Computed values

| Formula | Symmetry | Case | Functional | Remark | Result |
|---|---|---|---|---|---|
| a-SiO2 with OH coverage of 4.1 nm⁻² | - | C atom (in a molecule with no bond to the surface; bonded to 3 H and C) of intact adsorbed Si(nPr)(OMe)3, adsorption density 0.69 nm⁻² | PBEsol ΔSCF on r²SCAN+rVV10 geometries | not checked against measurements; one small patch, and a learned potential made the glass; the surface is metastable, as it has a lower form | core-level C 1s binding-energy shift (relative to C bonded to 3 H and C in gaseous Si(nPr)(OMe)3) -1.04 eV |
| monolayer WS2 with an adsorbed Ti_4 cluster | - | lowest-energy isomer identified, without surface reaction | r²SCAN+rVV10 | this method missed its lab check | cluster binding energy per atom vs. separated adatoms on the surface (positive = bound) 1.24 eV; E_form per atom (vs. bulk metal) 1.78 eV; average binding energy per atom of the supported cluster, free-atom reference (positive = bound) 3.10 eV |
| zinc-blende GeSi | - | Na-for-Ge substitution | r2SCAN meta-GGA | - | net atomic charge of Na from Bader analysis, defect charge state -1 0.80 e; net atomic charge of Na from Bader analysis, defect charge state -2 0.80 e |
| wurtzite Zn0.67Mg0.33O with La on 8.33% of the cation sites and compensating vacancies on 4.17% of the cation sites | - | stress-free, one quasi-random Zn26Mg16La4O48 cell | r2SCAN meta-GGA | not checked against measurements | static dielectric constant perpendicular to c at fixed strain 10.88; low-frequency dielectric constant for E ∥ c, clamped cell 11.97 |
| Ge_W in a-W2N | - | average over sites | r2SCAN meta-GGA | not checked against measurements; a learned potential made the glass | E_sub (vs. bulk Ge and bulk W) 0.07 eV |
| Rh | Fm-3m | vacancy-mediated migration of Hf, on the Rh sublattice, in a pair with one Rh vacancy | RPBE on r²SCAN geometries | not checked against measurements | Em (3D) 1.66 eV; highest saddle-point energy for solute jumps, relative to the most stable solute–vacancy pair 1.00 eV; solute–vacancy binding energy (positive = attractive) 0.13 eV |
| Janus WSSe (S-W-Se from bottom to top) on monolayer WSe2 with AbA BaB stacking | - | stacking order: bottom → top, anions: uppercase, in-plane lattices: strained to match | rev-vdW-DF2 with spin-orbit coupling | not checked against measurements | valence band maximum at the K point with respect to the top-surface vacuum level -4.429 eV; proportion of the valence-band-edge state localised in layer 1 from the bottom 99 %; proportion of the valence-band-edge state localised in layer 2 from the bottom 1 %; conduction band edge at K with respect to the vacuum level above the slab -3.738 eV; CBM weight on layer 1 from the bottom 0.00 %; CBM weight on layer 2 from the bottom 100 % |
| clean Si(111)-2×2 with adatoms | - | band of the antisymmetric Si-H stretch of SiH2 bonded to two Si (one mode per cell) at the reacting site after the step Si2H6(g) → Si2H5* + H* (at an adatom and the nearest rest atom (bare Si and bare Si)), cell area 1.5 nm² | GGA-PBEsol | the product may have lower forms | mean bond length ⟨r⟩ of the stretching bonds 1.504 angstrom |